Computed values

Crystal & Symmetry & Method & Remark & Formation energy from the elements [eV per atom] \\
\hline
monoclinic Pb$_{3}$Se$_{2}$Te & C2/c & DFT-LDA & - & -0.5 \\
Sr2SiS4 & Ama2 & PET-OMAD-S (machine-learned potential) & - & -1.6 \\
RbKH2I4 & I222 & MACE-MPA-0 (machine-learned potential) & - & -0.9 \\
trigonal TlAl$_{3}$P$_{4}$ & P3m1 & RPA@r²SCAN & - & -0.5 \\
hexagonal VIrCo & P6$_{3}$/mmc & DFT-LDA & - & -0.5 \\
monoclinic YAlTe$_{2}$ & Pm & HSE & - & -1.1 \\
tetragonal PdFeOTe & P4/nmm & HSE & doubtful: it relaxed to a cell whose proportions differ from the given one's by over 8% & -0.8 \\
monoclinic Sn$_{2}$TiS$_{6}$ & C2/m & rVV10 & - & -0.8 \\
V4CoAg & P4/mmm & r²SCAN & - & 0.1 \\
cubic Nb$_{4}$Rh$_{4}$BiSb$_{3}$ & P-43m & GGA-PBEsol & - & -0.3 \\
triclinic Cd$_{2}$MgZn$_{3}$S$_{6}$ & P1 & r²SCAN & - & -1.0 \\
monoclinic Cs$_{4}$Au$_{2}$HCl & P2/m & GGA-PBEsol & - & -0.6 \\